Calculated properties

When the aqueous equilibrium [Co(NH3)3(H2O)3]²⁺ + NH3 ⇌ [Co(NH3)4(H2O)2]²⁺ + H2O is calculated with r2SCAN-D4/SMD//B3LYP-D4 with 12 explicit outer waters (remark: the same calculation in ωB97M-V/SMD missed its lab check; the method's mean absolute error on like measurements is 1.9 log units), the log10 of the binding constant at 25 °C is 1.8.
We ran harmonic transition-state theory on optB88-vdW//rev-vdW-DF2 on Al(C2H5)3F* + TiF3* -> Al(C2H5)2F* + Ti(C2H5)F3* on Al-terminated Al3Ti (110) (remark: the same calculation in rev-vdW-DF2 missed its lab check on barriers; no saddle was found on the path) and found that its log10 of the forward rate constant in s⁻¹ (200 °C, per site at unit coverages) is 10.9, its log10 of the forward rate constant in s⁻¹ (300 °C, per site at unit coverages) is 11.3, its log10 of the forward rate constant in s⁻¹ (400 °C, per site at unit coverages) is 11.5 and its log10 of the backward rate constant in s⁻¹ (300 °C, per site at unit coverages) is 6.3.
When wurtzite AlN with 8.33% Ca and 8.33% Zr on the cation sublattice ((0001) film, εxx = εyy = -2%, single SQS cell (Al40Ca4Zr4N48), single ferroelectric domain) is calculated with r²SCAN (remark: the same calculation in r2SCAN+rVV10 missed its lab check), the piezoelectric constant d33,f of a clamped film (along its normal) is 3.66 pm/V.
When gaseous ZrI2⁻ (doublet, anion of: zirconium diiodide) is calculated with PBE0-D3(BJ)//ωB97X-D3(BJ) (remark: a ground state's spin is unsure), the electronic energy of the quartet relative to the doublet is -0.10 eV.